Calculated properties

According to r2SCAN+rVV10, wurtzite GaN co-doped with Sr (4.17% of cation sites) and Ge (4.17% of cation sites) (fully relaxed Ga44Sr2Ge2N48 supercell, one special quasi-random structure) (remark: not checked against measurements) has a static dielectric tensor component ε11 = ε22 at constant strain (3 ∥ c) of 9.93 and a κ33 (static, fixed strain) of 11.00.

According to hybrid DFT (HSE06), wurtzite GaN with Li on 8.33% of the cation sites and Ti on 16.7% of the cation sites (stress-free, one quasi-random Ga36Ti8Li4N48 cell) (remark: not checked against measurements) has a static dielectric tensor component ε11 = ε22 at constant strain (3 ∥ c) of 10.75 and a κ33 (static, fixed strain) of 12.18.

At the DFT-PBEsol level, wurtzite Zn0.67Mg0.33O with Si on 4.17% of the cation sites and compensating vacancies on 4.17% of the cation sites (stress-free, one quasi-random Zn28Mg16Si2O48 cell) (remark: not checked against measurements) shows a static dielectric tensor component ε11 = ε22 at constant strain (3 ∥ c) of 8.19 and a κ33 (static, fixed strain) of 9.33.

According to hybrid DFT (HSE06), wurtzite ZnS with Ca on 25% of the cation sites (stress-free, one quasi-random Zn36Ca12S48 cell) (remark: not checked against measurements) has a static dielectric tensor component ε11 = ε22 at constant strain (3 ∥ c) of 8.33, a κ33 (static, fixed strain) of 9.60, a basal-plane high-frequency permittivity ε∞,11, 3 ∥ c of 4.67 and a high-frequency relative permittivity ε∞ along c of 4.75.

According to hybrid DFT (HSE06), wurtzite ZnO doped with 16.7% Mn on the cation sites (fully relaxed Zn40Mn8O48 supercell, one special quasi-random structure) (remark: not checked against measurements) has a static dielectric tensor component ε11 = ε22 at constant strain (3 ∥ c) of 8.24 and a κ33 (static, fixed strain) of 9.19.

According to DFT (r2SCAN), wurtzite AlN co-doped with Ga (4.17% of cation sites) and Gd (4.17% of cation sites) (fully relaxed Al44Ga2Gd2N48 supercell, one special quasi-random structure) has a static dielectric tensor component ε11 = ε22 at constant strain (3 ∥ c) of 8.27 and a κ33 (static, fixed strain) of 9.72.